Simulation summary

a learned potential, on a structure that the potential relaxed and DFT didn't gives MoOsSi [Pnma] a volume by a learned potential, on a structure that it relaxed and DFT didn't of 14.08 Å³ per atom, a formation energy by a learned potential, on a structure that it relaxed and DFT didn't of -0.243 eV per atom and an energy above rivals by a learned potential, on a structure that it relaxed and DFT didn't of 50 meV per atom. a learned potential, on a structure that the potential relaxed and DFT didn't gives LiHgB3O6 [C2/m] a volume by a learned potential, on a structure that it relaxed and DFT didn't of 13.56 Å³ per atom, a formation energy by a learned potential, on a structure that it relaxed and DFT didn't of -2.238 eV per atom and an energy above rivals by a learned potential, on a structure that it relaxed and DFT didn't of 78 meV per atom. a learned potential, on a structure that the potential relaxed and DFT didn't predicts that MoBeGe [Cmcm] has a volume by a learned potential, on a structure that it relaxed and DFT didn't of 13.27 Å³ per atom, a formation energy by a learned potential, on a structure that it relaxed and DFT didn't of 0.109 eV per atom and an energy above rivals by a learned potential, on a structure that it relaxed and DFT didn't of 351 meV per atom. a learned potential, on a structure that the potential relaxed and DFT didn't gives CuTlIn2 [No. 123] a volume by a learned potential, on a structure that it relaxed and DFT didn't of 21.73 Å³ per atom, a formation energy by a learned potential, on a structure that it relaxed and DFT didn't of 0.039 eV per atom and an energy above rivals by a learned potential, on a structure that it relaxed and DFT didn't of 74 meV per atom.